Computed values

At the PBEsol level, molybdenum substituting for aluminum at the Σ3 (112)[1-10] symmetric tilt grain boundary in L1_2 Al3Sc (Γ = 1/1.64 atoms/nm²) (remark: not checked against measurements; the solute relaxes over 1 Å off that site) shows a segregation energy from a substitutional site in bulk Al3Sc (negative if bound) (most stable site) of -0.62 eV.
According to r²SCAN, Ru substituting for Sc at the coincidence interface of Al3Sc(111) with Ru(0001) (replacing one Sc atom 1.8 Å from the interface, one solute per 0.87 nm², 3:13 commensurate surface cells, twist angle 16.1°, in-plane strains of 2.7% and 2.7% in Ru) (remark: not checked against measurements; an idealized interface, with no sites tried inside the Ru) has a segregation energy from a substitutional site in bulk Al3Sc (negative if bound) of -1.23 eV.